Simulation summary

r2SCAN+U predicts that monoclinic CaYTi2O6 [No. 7] has a G-modulus of 90 GPa and a Young's modulus (Y) of 232 GPa.
DFT-r2SCAN predicts that hexagonal ScZrMn3Co [No. 186] has a G-modulus of 66 GPa and a Young's modulus (Y) of 162 GPa.
DFT-r2SCAN gives orthorhombic CaYMn2O6 [No. 26] a G-modulus of 83 GPa and a Young's modulus (Y) of 218 GPa.
DFT-r2SCAN gives rhombohedral PtAlO2 [No. 166] a G-modulus of 123 GPa and a Young's modulus (Y) of 315 GPa.
DFT-r2SCAN predicts that orthorhombic VFe2B4 [No. 71] has a G-modulus of 201 GPa and a Young's modulus (Y) of 474 GPa.
DFT-PBEsol gives WNiP [P-62m] a G-modulus of 98 GPa and a Young's modulus (Y) of 264 GPa.
DFT-r2SCAN predicts that La2CuO4 [Cmce] has a G-modulus of 65 GPa and a Young's modulus (Y) of 168 GPa. As measured, La2CuO4 (Cmce) has a shear modulus of 63 GPa (ceramic, corrected to zero porosity) and a Young's modulus of 161.1 GPa (ceramic, corrected to zero porosity).
DFT-r2SCAN gives Hf2B2Bi [P-6m2] a G-modulus of 68 GPa and a Young's modulus (Y) of 177 GPa.
r2SCAN+rVV10 gives wurtzite beryllium oxide [No. 186] a G-modulus of 167 GPa and a Young's modulus (Y) of 403 GPa. As measured, it has a shear modulus of 162 GPa (bromellite, 298 K) and a Young's modulus of 310 GPa (ceramic, 98% BeO).
r2SCAN+U predicts that orthorhombic Lu2Cu2O5 [No. 33] has a G-modulus of 60 GPa and a Young's modulus (Y) of 158 GPa.
r2SCAN+U gives trigonal NaCo2F6 [No. 149] a G-modulus of 21 GPa and a Young's modulus (Y) of 54 GPa.
r2SCAN+rVV10 gives chalcopyrite-ordered Ga2SbAs a G-modulus of 41 GPa and a Young's modulus (Y) of 101 GPa.
DFT-r2SCAN gives tetragonal VCrH4 [No. 123] (no spin) a G-modulus of 109 GPa and a Young's modulus (Y) of 276 GPa.
r2SCAN+D4 predicts that β-tellurium dioxide has a G-modulus of 19 GPa and a Young's modulus (Y) of 48 GPa. When TeO2 (amorphous) is measured, the Young's modulus is 50.7 GPa (298 K, ultrasonic). When TeO2 (tetragonal, P41212) is measured, the shear modulus is 18.99 GPa (298 K, Hill average from single-crystal constants, ultrasonic pulse).
r2SCAN+U gives tetragonal vanadium dioxide (VO2) [No. 128] a G-modulus of 65 GPa and a Young's modulus (Y) of 172 GPa.
DFT-r2SCAN gives cubic ScNi2 [No. 227] a G-modulus of 68 GPa and a Young's modulus (Y) of 178 GPa.
DFT-r2SCAN predicts that cubic Co2FeSi [No. 225] has a G-modulus of 124 GPa and a Young's modulus (Y) of 315 GPa.
DFT-r2SCAN predicts that cubic KBaNb2O6 [No. 225] has a G-modulus of 114 GPa and a Young's modulus (Y) of 286 GPa.
DFT-r2SCAN predicts that Tb2FeCoC2 [P42/mcm] has a G-modulus of 67 GPa and a Young's modulus (Y) of 172 GPa.
r2SCAN+U+rVV10 predicts that hexagonal cesium manganese bromide (CsMnBr3) [No. 194] has a G-modulus of 8 GPa and a Young's modulus (Y) of 21 GPa.
DFT-r2SCAN gives rhombohedral Mg2ScNbO6 [No. 146] a G-modulus of 89 GPa and a Young's modulus (Y) of 228 GPa.
r2SCAN+U gives orthorhombic FeMo3O6 [No. 45] a G-modulus of 57 GPa and a Young's modulus (Y) of 154 GPa.
r2SCAN+U gives monoclinic VPO4·2H2O [No. 14] a G-modulus of 36 GPa and a Young's modulus (Y) of 93 GPa.
DFT-r2SCAN gives L21 Rh2MnGe a G-modulus of 65 GPa and a Young's modulus (Y) of 178 GPa.